First-principles data

With DFT-r2SCAN, we obtain for Cu2InS3 [Fdd2] a shear modulus G of 26 GPa and an E-modulus of 70 GPa.
With DFT-r2SCAN, we obtain for Hf4TaOs5 [P4/mmm] a shear modulus G of 122 GPa and an E-modulus of 314 GPa.
With DFT-r2SCAN, we obtain for LiMoS2 [P-1] a shear modulus G of 57 GPa and an E-modulus of 139 GPa.
With DFT-r2SCAN, we obtain for B4NbTa2 [Immm] a shear modulus G of 224 GPa and an E-modulus of 538 GPa.